DFT results

fluorinated (110) face of rutile-phase SnO2 carrying 9.3 fluorine atoms per square nanometer, top Sn atom (originally bonded to 5 O and 1 F) carrying 3 OiPr (the surface has 3 F fewer), surface area of 1.29 nm² per cell by r²SCAN+rVV10 (remark: a state may be metastable; sensitive to the slab's thickness) -> Bader charge of the Sn atom 2.47 e, total Bader charge of the ligands -1.64 e, outward displacement of the Sn atom 1.44 Å, length of the Sn atom's shortest bond to the surface 2.14 Å, number of the Sn atom's remaining bonds to the surface 2
Bi3SbTe6 (space group #166), Sn_Te center, ordered alloy, Wyckoff position 6c coordinated by 3 Bi atoms at 3.07 Å on average by r²SCAN+rVV10 -> Bader charge of the Sn atom (defect charge +4) 0.61 e, Bader charge of the Sn atom (defect charge 0) 0.27 e, Bader charge of the Sn atom (defect charge -2) 0.09 e
InAl3As4 (space group P-43m), Sn on As's site, an ordered alloy by r2SCAN meta-GGA -> Bader charge of the Sn atom (defect charge -1) -1.63 e